Calculated properties

adsorbed CHOH on a molybdenum (110) surface already covered with 1.7 ethylbenzene molecules per square nanometer, 1.75 nm² cell, PhEt: ethylbenzene by rev-vdW-DF2 (remark: this method missed its lab check on clean surfaces; the search may have missed a lower arrangement of the layer) => ΔE_form with CH4, H2O and H2 gases as the energy reference 1.07 eV
RuCl2(CO)2 adsorbed on the Ru(0001) surface precovered with 4.9 × 10^14 I atoms/cm², 1.02 nm² of surface per periodic cell by r²SCAN+rVV10//rev-vdW-DF2 (remark: the same calculation in rev-vdW-DF2 missed its lab check on clean surfaces) => formation energy relative to Ru(s), CH4(g), H2O(g), HCl(g) and H2(g) 2.22 eV